CdGaGeInN4 (P1, triclinic) was studied in r2SCAN, where its ΔH_f equals -0.20 eV atom⁻¹.